Calculated properties

With PBEsol, we obtain for the (100) facet of monoclinic Ba2Mg6In (C2/m) (21.2 Å film) (remark: doubtful) a density of states within about 0.2 eV of the Fermi level of 0.669 states/eV per atom.
With LDA, we obtain for the (100) facet of tetragonal SrPd2GaSi (P4/nmm) (4.3 Å film) a density of states within about 0.2 eV of the Fermi level of 0.440 states/eV per atom.
Calculations on Ti2WCu (P4/mmm) with TASK yield a density of states within about 0.2 eV of the Fermi level of 0.863 states/eV per atom and a mean Fermi velocity of 3.741 10⁵ m/s.
With WC, we obtain for tetragonal SrMg2PtIn (I4mm) a density of states within about 0.2 eV of the Fermi level of 0.535 states/eV per atom.
With r2SCAN, we obtain for a (100) surface slab of Sc4FeCo3 (about 9 Å thick ({110} on the underlying cubic axes)) a density of states within about 0.2 eV of the Fermi level of 0.645 states/eV per atom, a spin polarisation near the Fermi level of -41.69 % and a largest spin moment on one atom of 2.409 μB.
Calculations on the (110) surface of VPd2Au2 (I4/mmm) (7.8 Å film) with PBEsol yield a density of states within about 0.2 eV of the Fermi level of 0.747 states/eV per atom.
Calculations on the (111) facet of cubic Cu3Sn (Pm-3m) (4.4 Å film) with rMS-RPBEl yield a density of states within about 0.2 eV of the Fermi level of 0.514 states/eV per atom.
With HSE06, we obtain for the (110) surface of HfZrMoIr (F-43m) (9.2 Å film) a density of states within about 0.2 eV of the Fermi level of 0.756 states/eV per atom.